According to r2SCAN with HSE06 band edges, S on O's site in TiO2(B) (C2/m) (site 4i at 0.13 0 0.5) (remark: further charges may be stable) has a transition level above valence band (+4/+2) of 2.13 eV, a transition level below conduction band (+4/+2) of 2.24 eV, a transition level above valence band (+2/0) of 2.61 eV and a transition level below conduction band (+2/0) of 1.77 eV.